Computed values

CCSD(T)//ωB97X-D3(BJ) run on gas-phase dissociative electron attachment e⁻ + Te(iPr)2 → Te(iPr)⁻ + iPr (remark: not checked against measurements) finished: thermochemical threshold energy at 0 K = 0.31 eV
PBE0-D3(BJ)//ωB97X-D3(BJ) run on the gas-phase ion-pair formation e⁻ + Ru(CO)4(CNMe) → Ru(CO)4⁺ + CNMe⁻ (as loosely held pieces) + e⁻, CNMe: methyl isocyanide (remark: not checked against measurements) finished: thermochemical threshold energy at 0 K = 9.50 eV
PBE0-D3(BJ)//ωB97X-D3(BJ) run on the gas-phase dissociative ionization e⁻ + AlFBr → AlF⁺ + Br + 2 e⁻ (remark: not checked against measurements) finished: thermochemical threshold energy at 0 K = 11.95 eV
ωB97M-V//ωB97X-D3(BJ) run on gas-phase reaction e + LaCl3(AsH3) → AsH3⁺ + LaCl3 + 2e (remark: not checked against measurements) finished: thermochemical threshold energy at 0 K = 10.27 eV
r²SCAN-D4//ωB97X-D3(BJ) run on the gas-phase dissociative electron attachment e⁻ + MoMe(CO)3 → Mo(CO)3⁻ + CH3 (remark: not checked against measurements) finished: thermochemical threshold energy at 0 K = 0.27 eV
PBE0-D3(BJ)//ωB97X-D3(BJ) run on gas-phase reaction e + ZrCl(OH) → OH⁺ + ZrCl + 2e (remark: not checked against measurements; a ground state's spin is unsure) finished: thermochemical threshold energy at 0 K = 18.46 eV
B2GP-PLYP-D3(BJ)//ωB97X-D3(BJ) run on the gas-phase dissociative ionization e⁻ + InFBr2 → InBr2⁺ + F + 2 e⁻ (remark: not checked against measurements) finished: thermochemical threshold energy at 0 K = 12.19 eV
ωB97M-V//ωB97X-D3(BJ) run on gas-phase dissociative electron attachment e⁻ + HfCl2(OiPr) → HfCl(OiPr)⁻ + Cl (remark: not checked against measurements) finished: thermochemical threshold energy at 0 K = 4.36 eV
B2GP-PLYP-D3(BJ)//ωB97X-D3(BJ) run on electron-impact dissociative attachment of CH3CHFCH3 gas forming CH3CFCH3 and H⁻, parent molecule: 2-fluoropropane (remark: not checked against measurements) finished: thermochemical threshold energy at 0 K = 3.53 eV
PBE0-D3(BJ)//ωB97X-D3(BJ) run on Se(NH2) + H⁺ + 2e⁻ channel in the electron ionization of gas-phase SeH(NH2) (remark: not checked against measurements) finished: thermochemical threshold energy at 0 K = 16.34 eV
r²SCAN-D4//ωB97X-D3(BJ) run on gas-phase electron-impact dissociative ionization e + TaO(NH2)2 → Ta(NH2)2⁺ + O + 2e (remark: not checked against measurements; a ground state's spin is unsure) finished: thermochemical threshold energy at 0 K = 14.71 eV
r²SCAN-D4//ωB97X-D3(BJ) run on gas-phase dissociative electron attachment e⁻ + BMe2(OtBu) → BMe(OtBu) + CH3⁻ (remark: not checked against measurements) finished: thermochemical threshold energy at 0 K = 4.01 eV
r²SCAN-D4//ωB97X-D3(BJ) run on gas-phase dissociative ionization e⁻ + TaCl4(OEt) → TaCl3(OEt)⁺ + Cl + 2 e⁻ (remark: not checked against measurements) finished: thermochemical threshold energy at 0 K = 10.24 eV
PBE0-D3(BJ)//ωB97X-D3(BJ) run on electron-impact ion-pair formation from gas-phase HfF2(NH2) yielding HfF2⁺ and NH2⁻ (remark: not checked against measurements) finished: thermochemical threshold energy at 0 K = 11.51 eV
ωB97M-V//ωB97X-D3(BJ) run on the gas-phase ion-pair formation e⁻ + AuMe(PF3) → Au(PF3)⁺ + CH3⁻ + e⁻ (remark: not checked against measurements) finished: thermochemical threshold energy at 0 K = 10.39 eV
PBE0-D3(BJ)//ωB97X-D3(BJ) run on gas-phase ion-pair formation e⁻ + SiF4(py) → SiF3(py)⁺ + F⁻ + e⁻, py: pyridine (remark: not checked against measurements) finished: thermochemical threshold energy at 0 K = 8.09 eV
PBE0-D3(BJ)//ωB97X-D3(BJ) run on gas-phase dissociative ionization e⁻ + InCl2(NMe3) → InCl2 + NMe3⁺ + 2 e⁻ (remark: not checked against measurements) finished: thermochemical threshold energy at 0 K = 8.66 eV
B2GP-PLYP-D3(BJ)//ωB97X-D3(BJ) run on gas-phase dissociative ionization e⁻ + PH(iPr) → PH + iPr⁺ + 2 e⁻ (remark: not checked against measurements) finished: thermochemical threshold energy at 0 K = 9.93 eV
ωB97M-V//ωB97X-D3(BJ) run on gas-phase electron-impact dissociative ionization e + MoF2(OH) → MoF(OH)⁺ + F + 2e (remark: not checked against measurements) finished: thermochemical threshold energy at 0 K = 13.38 eV
CCSD(T)//ωB97X-D3(BJ) run on dissociative electron ionisation of an isolated CoF2(OH) molecule into CoF2⁺, neutral OH and 2 outgoing electrons (remark: not checked against measurements) finished: thermochemical threshold energy at 0 K = 13.40 eV
ωB97M-V//ωB97X-D3(BJ) run on dissociative electron attachment to gas-phase GaO(OH) forming OH⁻ and GaO (remark: not checked against measurements) finished: thermochemical threshold energy at 0 K = 1.95 eV
CCSD(T)//ωB97X-D3(BJ) run on the gas-phase dissociative ionization e⁻ + TaOCl2 → TaOCl⁺ + Cl + 2 e⁻ (remark: not checked against measurements) finished: thermochemical threshold energy at 0 K = 13.14 eV
ωB97M-V//ωB97X-D3(BJ) run on gas-phase electron-impact dissociative ionization e + SbH2I → SbH2⁺ + I + 2e (remark: not checked against measurements) finished: thermochemical threshold energy at 0 K = 10.63 eV
r²SCAN-D4//ωB97X-D3(BJ) run on the gas-phase ion-pair formation e⁻ + ZrBr → Zr⁺ + Br⁻ + e⁻ (remark: not checked against measurements; a ground state's spin is unsure; an atom's spin-orbit lowering may be too small) finished: thermochemical threshold energy at 0 K = 7.50 eV